Calculated properties

rhombohedral LuH2Br (R-3m, #166)
functional: optPBE-vdW
elastic stiffness constant C13: 7.78 GPa
elastic stiffness constant C33: 41.59 GPa
elastic stiffness constant C44: 7.55 GPa
Poisson's ratio (Voigt–Reuss–Hill average): 0.261

rhombohedral CsIrSe2 (R3m, #160)
functional: DFT-PBEsol
elastic stiffness constant C13: 35.85 GPa
elastic stiffness constant C33: 85.84 GPa
elastic stiffness constant C44: 28.53 GPa
Poisson's ratio (Voigt–Reuss–Hill average): 0.273
polycrystalline longitudinal sound velocity: 3.674 km/s
transverse elastic wave velocity in the polycrystal: 2.054 km/s

rhombohedral Y2AlC (R-3m, #166)
functional: DFT-PBEsol
elastic stiffness constant C13: 33.83 GPa
elastic stiffness constant C33: 124.6 GPa
elastic stiffness constant C44: 37.26 GPa
Poisson's ratio (Voigt–Reuss–Hill average): 0.282
polycrystalline longitudinal sound velocity: 5.240 km/s
transverse elastic wave velocity in the polycrystal: 2.890 km/s

rhombohedral Sr3SeO6 (R-3, #148)
functional: DFT-PBEsol
elastic stiffness constant C13: 73.59 GPa
elastic stiffness constant C33: 184.8 GPa
elastic stiffness constant C44: 36.53 GPa
Poisson's ratio (Voigt–Reuss–Hill average): 0.358
polycrystalline longitudinal sound velocity: 5.477 km/s
transverse elastic wave velocity in the polycrystal: 2.578 km/s

MnIr2Al3 (P4/mmm)
functional: hybrid DFT (HSE06)
remark: doubtful: it relaxed to a cell whose proportions differ from the given one's by over 8%
elastic stiffness constant C13: 108.7 GPa
elastic stiffness constant C33: 136.1 GPa
elastic stiffness constant C44: 119.3 GPa
largest atomic spin magnetic moment: 3.688 μ_B
Poisson's ratio (Voigt–Reuss–Hill average): 0.228
polycrystalline longitudinal sound velocity: 5.143 km/s

tetragonal Cu2AlBSe4 (I-4, #82)
functional: HSEsol
elastic stiffness constant C13: 70.31 GPa
elastic stiffness constant C33: 124.6 GPa
elastic stiffness constant C44: 53.20 GPa
Poisson's ratio (Voigt–Reuss–Hill average): 0.298
polycrystalline longitudinal sound velocity: 5.135 km/s
transverse elastic wave velocity in the polycrystal: 2.756 km/s

BaMg2S3 (P-3m1)
functional: DFT-PBEsol
elastic stiffness constant C13: 41.21 GPa
elastic stiffness constant C33: 121.2 GPa
elastic stiffness constant C44: 40.58 GPa
Poisson's ratio (Voigt–Reuss–Hill average): 0.271
polycrystalline longitudinal sound velocity: 5.467 km/s
transverse elastic wave velocity in the polycrystal: 3.062 km/s

rhombohedral Y2ZnCo3 (R-3m, #166)
functional: DFT (r2SCAN)
remark: doubtful: it relaxed to a cell whose proportions differ from the given one's by over 8%
elastic stiffness constant C13: 51.04 GPa
elastic stiffness constant C33: 132.3 GPa
elastic stiffness constant C44: 26.87 GPa
largest atomic spin magnetic moment: 1.670 μ_B
Poisson's ratio (Voigt–Reuss–Hill average): 0.312
polycrystalline longitudinal sound velocity: 4.585 km/s

rhombohedral Lu2Al2GaN5 (R-3m, #166)
functional: DFT-PBEsol
elastic stiffness constant C13: 95.89 GPa
elastic stiffness constant C33: 459.0 GPa
elastic stiffness constant C44: 104.4 GPa
Poisson's ratio (Voigt–Reuss–Hill average): 0.275
polycrystalline longitudinal sound velocity: 6.505 km/s
transverse elastic wave velocity in the polycrystal: 3.623 km/s

rhombohedral CdInPSe (R3m, #160)
functional: DFT-PBEsol
elastic stiffness constant C13: 37.86 GPa
elastic stiffness constant C33: 104.9 GPa
elastic stiffness constant C44: 19.59 GPa
Poisson's ratio (Voigt–Reuss–Hill average): 0.326
polycrystalline longitudinal sound velocity: 4.143 km/s
transverse elastic wave velocity in the polycrystal: 2.106 km/s

SrCaS2O8 (R-3)
functional: DFT-PBEsol
elastic stiffness constant C13: 39.91 GPa
elastic stiffness constant C33: 68.23 GPa
elastic stiffness constant C44: 37.45 GPa
Poisson's ratio (Voigt–Reuss–Hill average): 0.297
polycrystalline longitudinal sound velocity: 5.132 km/s
transverse elastic wave velocity in the polycrystal: 2.755 km/s

tetragonal LaAgOSe (P4/nmm, #129)
functional: DFT-PBEsol
elastic stiffness constant C13: 54.56 GPa
elastic stiffness constant C33: 87.27 GPa
elastic stiffness constant C44: 36.52 GPa
Poisson's ratio (Voigt–Reuss–Hill average): 0.287
polycrystalline longitudinal sound velocity: 4.169 km/s
transverse elastic wave velocity in the polycrystal: 2.277 km/s

CsKSe (P42/mmc)
functional: DFT-PBEsol
elastic stiffness constant C13: 9.83 GPa
elastic stiffness constant C33: 25.76 GPa
elastic stiffness constant C44: 3.22 GPa
Poisson's ratio (Voigt–Reuss–Hill average): 0.352
polycrystalline longitudinal sound velocity: 2.604 km/s
transverse elastic wave velocity in the polycrystal: 1.245 km/s

hexagonal BaZnOTe (P63mc, #186)
functional: DFT-PBEsol
elastic stiffness constant C13: 25.76 GPa
elastic stiffness constant C33: 67.46 GPa
elastic stiffness constant C44: 22.06 GPa
Poisson's ratio (Voigt–Reuss–Hill average): 0.293
polycrystalline longitudinal sound velocity: 3.702 km/s
transverse elastic wave velocity in the polycrystal: 2.005 km/s

trigonal strontium zinc oxide (SrZnO2) (P3121, #152)
functional: DFT-PBEsol
elastic stiffness constant C13: 73.89 GPa
elastic stiffness constant C33: 131.9 GPa
elastic stiffness constant C44: 32.52 GPa
Poisson's ratio (Voigt–Reuss–Hill average): 0.362
polycrystalline longitudinal sound velocity: 5.251 km/s
transverse elastic wave velocity in the polycrystal: 2.439 km/s

hexagonal LaPdSn (P-6m2, #187)
functional: DFT-PBEsol
elastic stiffness constant C13: 56.16 GPa
elastic stiffness constant C33: 77.43 GPa
elastic stiffness constant C44: 34.65 GPa
free-carrier plasma energy averaged over all directions: 3.551 eV
basal-plane Drude plasma energy ħω_p: 2.925 eV
Drude ħω_p (c-axis component): 4.552 eV